- Ag2BaMg3 (10-10) surface in P6/mmm: r²SCAN surface energy 0.72 J/m2